Simulation summary

optB88-vdW//rev-vdW-DF2 predicts that the reaction CCHCH(O)CHCC* + O* → CCHCH(O)CCC* + OH* on Ru(10-11) (remark: not checked against measurements) has a reaction energy (each species adsorbed separately) of 1.00 eV.
rev-vdW-DF2 predicts that the elementary step C₂H₄* + * → CH₂CH* + H* on Mo(110) (remark: not checked against measurements) has a reaction energy (each species adsorbed separately) of -0.47 eV.
r2SCAN+rVV10 predicts that the reaction HfCl4 → HfCl3* + Cl* on dried amorphous SiO₂ surface exposing strained Si sites (free OH density 1.4 nm⁻²) (1.45 nm² supercell) (remark: not checked against measurements; one patch of a glass that a learned potential made; other bonds change too; the slab has a lower form) has a reaction energy (from the separated reactants to the adsorbed products) of -2.37 eV.
optB88-vdW//rev-vdW-DF2 gives BCl_ads → B_ads + Cl_ads on the (211) surface of rhodium (remark: not checked against measurements) a reaction energy (each species adsorbed separately) of -0.54 eV.
rev-vdW-DF2 predicts that the reaction Ir(CH2CHCHCH2)(Cp)* + O* → Ir(CH2CHCHCH2)* + cyclo[CH(O)CHCHCHCH]* on Ir(211) (remark: this method puts whole depositions too far uphill) has a reaction energy (each species adsorbed separately) of -0.95 eV.